DFT results

Formula  Symmetry  Case  Functional  Remark  Result
N,N'-dimethylacetamidinate (Me-amd) dissociation Al(Me-amd)(C$_2$H$_5$)* → Al(C$_2$H$_5$)* + Me-amd* on Al/Ru-terminated RuAl(110)  -  Me-amd: N,N'-dimethylacetamidinate  harmonic transition-state theory on r2SCAN+rVV10//rev-vdW-DF2  the same calculation in rev-vdW-DF2 missed its lab check on barriers; the slab's lower magnetic state isn't used  log10(k$_1$/s⁻¹), forward step, T = 200 °C 7.7; log10(k$_1$/s⁻¹), forward step, T = 300 °C 8.3; log10(k$_1$/s⁻¹), forward step, T = 400 °C 8.7; log10 k$_b$ (s⁻¹ per site, unit coverages) at 300 °C 8.7
cubic CuPd  Pm$\bar{3}$m  under uniaxial tension along [100], all other stress components relaxed  DFT-r2SCAN  past the first instability in r2SCAN  elastic strain energy per atom under a tensile strain of 7.5% 7.6 meV per atom; elastic strain energy per atom under a tensile strain of 8.8% 9.2 meV per atom; elastic strain energy per atom under a tensile strain of 10% 10.7 meV per atom